Computed values

* bare W(110), reaction RuCp2 → C10H9Ru* + H* (by C-H scission; RuCp2 = bis(cyclopentadienyl)ruthenium), 1.13 nm² cell: rev-vdW-DF2//r2SCAN+rVV10 (remark: not checked against measurements) energy of the adsorbed products relative to the separated reactants -3.81 eV
* clean (0001) surface of ruthenium, reaction [C4H7O]* + HfCp(NMe2)3 → NMe2* + [C4H7O]Hf(C5H5)(NMe2)2* (HfCp(NMe2)3 = (cyclopentadienyl)tris(dimethylamido)hafnium) at a full inhibitor layer of butanal (bound by butanal → C4H7O* + ½ H2; 3.8 per nm²), simulation cell cross-section 1.57 nm²: rev-vdW-DF2//r2SCAN+rVV10 (remark: not checked against measurements; a product has no bond to the surface, and might desorb) energy of the adsorbed products relative to the separated reactants -0.33 eV
* hydroxylated α-cristobalite SiO2(101) (4.9 OH/nm², single silanols), etch step (*O)3TiF + HF(g) + H2O(g) → (*O)2TiF2···*OH + H2O(g) (HF adding across the Ti-O back bond, with H2O as the proton's relay; Ti in place of the reacting Si atom), supercell cross-section 1.63 nm²: r2SCAN+rVV10 (remark: not checked against measurements) E(separated products) − E(separated reactants) -0.73 eV, reaction energy ΔE at the most favourable site found (isolated reactants to isolated products) -1.00 eV, reaction energy ΔEr (free reactants to adsorbed products, desorption excluded) -1.58 eV
* the reaction MoH2(Cp)* → MoH2* + (Cp)* on Si-terminated Mo3Si(110): optB88-vdW//rev-vdW-DF2 (remark: this method puts whole depositions too far uphill) surface reaction energy ΔE, each adsorbate in its own cell 1.65 eV
* reaction Ir(PF3)3* → Ir(PF3)2* + PF3* on Si-terminated IrSi(011) (axes b < a < c): optB88-vdW//rev-vdW-DF2 (remark: this method puts whole depositions too far uphill) surface reaction energy ΔE, each adsorbate in its own cell -0.54 eV
* the reaction AlH(iPr-amd)* → Al(iPr-amd)* + H* on Cu(111), iPr-amd: N,N'-diisopropylacetamidinate: rev-vdW-DF2 (remark: this method puts whole depositions too far uphill) surface reaction energy ΔE, each adsorbate in its own cell -0.08 eV
* the reaction TiI* → Ti* + I* on Al-terminated Al3Ti(110): rev-vdW-DF2 (remark: this method puts whole depositions too far uphill) surface reaction energy ΔE, each adsorbate in its own cell 0.76 eV
* reaction Mo((CH3)3CN)(N(CH3)2)2* → Mo((CH3)3CN)(N(CH3)2)* + N(CH3)2* on Si-terminated hexagonal MoSi2(10-11): RPBE//rev-vdW-DF2 (remark: this method puts whole depositions too far uphill) surface reaction energy ΔE, each adsorbate in its own cell -0.27 eV
* surface reaction Al(CH3)(ads) + H(ads) → Al(ads) + CH4(ads) on Mo(111): rev-vdW-DF2 (remark: this method puts whole depositions too far uphill) surface reaction energy ΔE, each adsorbate in its own cell 0.15 eV
* bond cleavage in CH3OH* yielding CH3O* and H* on the Mo/N-terminated (001) facet of β-phase Mo2N: optB88-vdW//rev-vdW-DF2 (remark: not checked against measurements) surface reaction energy ΔE, each adsorbate in its own cell -0.69 eV
* breakdown of SiH3SiH2SiH2 already adsorbed on Ni/Si-terminated NiSi(111) into SiH2SiH2* and SiH3*: optB88-vdW//rev-vdW-DF2 (remark: not checked against measurements) surface reaction energy ΔE, each adsorbate in its own cell -1.07 eV
* reaction NH3* + I* → NH2* + HI* on the Al/Rh-terminated RhAl(110) surface: rev-vdW-DF2 (remark: not checked against measurements) surface reaction energy ΔE, each adsorbate in its own cell 1.72 eV
* step BF* + H* → HF* + B* on the (111) facet of Ir: RPBE//rev-vdW-DF2 (remark: not checked against measurements) surface reaction energy ΔE, each adsorbate in its own cell 2.09 eV
* decomposition of surface-bound CH2NH to surface-bound CH2N and hydrogen adatom on Co(0001): r2SCAN+rVV10//rev-vdW-DF2 (remark: not checked against measurements) surface reaction energy ΔE, each adsorbate in its own cell -0.39 eV
* dissociation of adsorbed SiI4 into SiI3* and I* on Si-terminated NiSi2(111): RPBE//rev-vdW-DF2 (remark: not checked against measurements; an adsorbate has partly split) surface reaction energy ΔE, each adsorbate in its own cell -1.25 eV
* decomposition of surface-bound PH3 to surface-bound PH2 and hydrogen adatom on Rh(211): rev-vdW-DF2 (remark: not checked against measurements) surface reaction energy ΔE, each adsorbate in its own cell -0.95 eV
* the reaction BBB* → B2* + B* on Si-terminated CoSi2(111): r2SCAN+rVV10//rev-vdW-DF2 (remark: not checked against measurements; a pose that displaces a surface atom is lower) surface reaction energy ΔE, each adsorbate in its own cell -0.51 eV
* reaction W((CH3)3CN)(N(CH3)2)* → W(N(CH3)2)* + (CH3)3CN* on Si-terminated tetragonal WSi2(112): r2SCAN+rVV10//rev-vdW-DF2 (remark: this method puts whole depositions too far uphill) surface reaction energy ΔE, each adsorbate in its own cell 0.26 eV
* scission of surface-bound CNH into surface-bound NH and a carbon adatom on the Si termination of NbSi2(10-12): rev-vdW-DF2 (remark: not checked against measurements; the surface itself rearranges) surface reaction energy ΔE, each adsorbate in its own cell -0.43 eV
* reaction TiBr4* + Si* → TiBr3* + SiBr* on Si-terminated C49-TiSi2(021) (axes a < c < b): r2SCAN+rVV10//rev-vdW-DF2 (remark: this method puts whole depositions too far uphill; the surface itself rearranges) surface reaction energy ΔE, each adsorbate in its own cell -1.47 eV
* dissociation of adsorbed CH3CH2CH2CH3 into CH3CH2CH2CH2* and H* on Al-terminated RuAl(100): RPBE//rev-vdW-DF2 (remark: not checked against measurements) surface reaction energy ΔE, each adsorbate in its own cell 0.25 eV
* bare TiN(100), etch step *NH2 + *NH → *N + NH3(g) (NH3 forming from NH2 and a neighbouring NH; once the site has reacted with 3 HCl), 1.16 nm² cell: RPBE//r2SCAN+rVV10 (remark: not checked against measurements; its electronic state is in doubt; the initial surface has a lower form; the initial surface may have a lower form) reaction energy to the adsorbed products, before desorption -1.71 eV
* Si(110) surface with each topmost Si atom capped by one hydrogen atom, reaction Si-H* + SiHCl3 → Si-SiHCl2* + HCl, simulation cell cross-section 1.25 nm²: rev-vdW-DF2//r2SCAN+rVV10 (remark: not checked against measurements) energy of the adsorbed products relative to the separated reactants 0.49 eV, ΔE, separated reactants → separated products 0.71 eV, ΔE, separated reactants → separated products, annealed surface 0.61 eV, reaction energy for desorption of the gaseous product 0.22 eV
* dimerized Ge(100)-(2×1) surface saturated with one H atom per dimer atom, reaction Ge-H* + SiH3Cl → Ge-Cl* + SiH4, simulation cell cross-section 1.28 nm²: rev-vdW-DF2//r2SCAN+rVV10 (remark: not checked against measurements) energy of the adsorbed products relative to the separated reactants -0.13 eV, ΔE, separated reactants → separated products 0.01 eV, reaction energy for desorption of the gaseous product 0.15 eV